{"formula": "lead mercury selenide Pb₆HgSe₇", "sg": "I4/mmm, tetragonal", "xc": "GFN1-xTB (tight binding)", "remark": "without LO-TO splitting", "highest zone-center phonon frequency [cm⁻¹]": 181}
{"formula": "cesium rubidium sodium arsenide Cs₃RbNa₂As₂", "sg": "P3m1, trigonal", "case": "fixed Cs₃RbNa₂P₂ cell", "xc": "PET-OMAD-S (machine-learned potential)", "lowest optical phonon at the zone centre (negative if imaginary) [cm⁻¹]": 41.01}